Simulation summary

HSE06 predicts that Mg on the Mo site in rhombohedral MoB₂ (1-in-8 replacement) (remark: doubtful: it includes the strain energy of another functional's geometry) has a substitution energy E_sub of 1.73 eV.
MACE-MPA-0 (machine-learned potential) gives Pt₃Cu₂ (space group P4/m, tetragonal) a bulk modulus B0 of 192 GPa.
HSE03 gives HfAgZn (space group I4mm, tetragonal) a density of states N(E) averaged over approximately EF ± 0.2 eV of 0.623 states/eV per atom and a mean Fermi speed of 5.515 10⁵ m/s.
rVV10 gives Cu₄As₄ClF₁₉ (space group P1, triclinic) (remark: not the ground state) a maximum spin magnetic moment on a single atom of 0.728 Bohr magnetons.
r2SCAN predicts that Mn4FeNi5 (space group P4/mmm) has a density of states N(E) averaged over approximately EF ± 0.2 eV of 0.587 states/eV per atom, a spin polarisation near the Fermi level of -50.17 % and a maximum spin magnetic moment on a single atom of 3.826 Bohr magnetons.
r2SCAN predicts that a neutral Sn vacancy in La₄CoSnBi (space group P2₁/m, monoclinic) (calculated in a cell of 28 atoms) has a density of states N(E) averaged over approximately EF ± 0.4 eV of 0.704 states/eV per atom.
HSE06 predicts that Cu₂AlTeSe₂ (space group Cmc2₁, orthorhombic) has a calculated bandgap energy of 0.00 eV.
BLYP predicts that the (110) surface of SrY₃In₂ (space group Pmc2₁, orthorhombic) (14.0-Å-thick slab) has a density of states N(E) averaged over approximately EF ± 0.2 eV of 0.986 states/eV per atom.
HSE06 gives the (101̄0) surface of SrPt₂CuSi₂ (space group P3̄m1, trigonal) (10.8-Å-thick slab) (remark: doubtful: it includes the strain energy of another functional's geometry) a specific surface energy of 1.61 J/m^2.
HSE06 predicts that the (110) surface of W₂Pt₃Pd (space group Pmm2, orthorhombic) (6.8-Å-thick slab) has a calculated bandgap energy of 0.00 eV.
PBEsol gives a (112̄0) slab of IrCu₃Al₆ (approximately 8 Å thick, with Ti on the outermost Al sites) a vacuum work function of 3.97 eV.
HSE06 predicts that Al substituting for In in InGa3As4 (space group Pmm2) (1 in 4) has a calculated largest eigenvalue gap in the neighborhood of the Fermi level of 1.144 eV and a calculated E_gap (HOMO-LUMO) of 1.144 eV. Measurements on In0.25Ga0.75As (alloy, F-43m) find a band gap of 1.18 eV (film, strained on GaAs, optical measurement).
PBEsol gives the (100) surface of PtPd₈Zn₂ (space group C2/m, monoclinic) (6.7-Å-thick slab) a density of states N(E) averaged over approximately EF ± 0.2 eV of 1.167 states/eV per atom.
rVV10 predicts that a two-dimensional (2D) nanosheet of ErSCl (space group Pmmn, orthorhombic) (1 ML) has a mean nearest-neighbor separation of 2.675 angstrom, an out-of-plane distance between the outermost atoms of 5.852 angstrom, an a-axis lattice constant of 3.985 angstrom and a length of lattice vector b of 5.354 angstrom.
HSE06 predicts that La3Ru2Sn7 (space group P2/m) has a density of states N(E) averaged over approximately EF ± 0.4 eV of 0.488 states/eV per atom.
LDA gives Ca₄PdAg (space group P4/mcc, tetragonal) a density of states N(E) averaged over approximately EF ± 0.4 eV of 0.759 states/eV per atom.